the D513 Ni2Al3(11-20) / 7 atomic planes of Ta-terminated rock-salt TaN(111) / D513 Ni2Al3(11-20) junction (listed from the bottom up, matched at 4:16:4 surface cells, strained by up to 2.1%, close-packed rows parallel) was studied in PBEsol + Landauer transport (remark: the same calculation in r2SCAN missed its lab check on sharp joins of pure metals; an idealized interface), where its resistance–area product (RA) equals 3.42 fΩ m², its average reflection probability R equals 66.9 % and its Landauer–Büttiker conductance per unit area equals 0.1955 ×10¹⁵ S/m².
RuCp2 adsorbed on Si(100)-(2×1), with one Cl on each dimer atom (coverage 0.85 per nm², intact) was studied in HSE06-D3//r2SCAN+rVV10 (remark: not checked against measurements), where its Ead (negative values indicate attraction to the surface) equals -0.55 eV.
Within r2SCAN+rVV10, one Cl atom on free-standing monolayer h-BN with a divacancy (permeation TS) (remark: bonds of the sheet break open) is found to have an absolute height relative to the sheet midplane of 0.00 Å, a Cl Bader charge of -0.75 e, a magnetic moment in the PAW sphere of Cl of 0.00 μB, a minimum interatomic distance d_min between guest chlorine and the sheet's boron of 1.76 Å, a displacement of the most displaced sheet atom of 0.60 Å and a membrane deformation energy of 1.02 eV.
Within PBEsol + Kubo-Greenwood, Zr lattice sites left vacant at random in ZrN (space group Fm-3m, cubic) (24% of Zr sites, equivalent to 12.0 per 100 total lattice sites, no thermal vibrations, isotropic average) (remark: not checked against measurements; the cells have too few levels near the Fermi level for a sure extrapolation; the true value may be far higher, owing to localization; it may even be an insulator) is found to have a ρ0 of 1590 uOhm cm and a residual resistivity per unit defect concentration of 130 μΩ cm per % of sites.
Within transition-state theory on optB88-vdW//r2SCAN+rVV10, the reaction C4H9S* + H* → BuSH at a full inhibitor layer of butanethiol (bound by BuSH + OH* → C4H9S* + H2O; 5.2 per nm²) on amorphous InGaZnO₄ with 6.9 OH per 100 Å² of surface (1.16 nm² periodic slab model) (remark: r2SCAN+rVV10 missed its lab check on layers' densities and losses; one patch of a glass that a learned potential made; the slab has a lower form) is found to have an Arrhenius activation energy in the forward direction at 250 °C of 1.02 eV, a log10 of the forward rate coefficient in s⁻¹ at 250 °C of 3.1, a log10 of the backward rate constant (s⁻¹) at 250 °C of 11.9, an Ea,des of the gaseous product at 250 °C (Arrhenius) of 0.93 eV and a log10 k in s⁻¹ for the product desorption step at 250 °C of 8.8.
Within HSE06, substitutional Ti on the B site in Al₇BN₈ (space group Cm, monoclinic) (ordered alloy, chemical potentials referenced to the elemental phases) (remark: a hybrid suits this metal reservoir poorly; not checked against measurements) is found to have a defect formation energy E^f for a mid-gap Fermi level of -2.57 eV, a lowest-formation-energy charge state at midgap of 1 e, a formation energy E_f of the defect with charge +1 for a Fermi level at the top of the valence band of -5.09 eV, a formation energy E_f of the defect with charge 0 for a Fermi level at the top of the valence band of -2.02 eV and a formation energy E_f of the defect with charge -1 for a Fermi level at the top of the valence band of 2.27 eV.
the gas-phase reaction SiH3OCH(CH3)2 → SiH2OCH(CH3)2 + H was studied in rev-vdW-DF2//PBE0-D3(BJ) (remark: not checked against measurements), where its molar reaction enthalpy at 298 K equals 371.8 kJ/mol.
polar orthorhombic (Pca21) Hf0.5Zr0.5O2 with Si on 6.25% of the cation sites (clamped to the polar phase's (001) plane at -1% biaxial strain, in its own lowest orientation, one quasi-random Hf15Zr15Si2O64 cell) was studied in r2SCAN (remark: not checked against measurements), where its smallest pseudocubic lattice constant equals 4.984 Å, its bpc (apc ≤ bpc ≤ cpc) equals 5.054 Å and its longest pseudocubic lattice parameter equals 5.267 Å.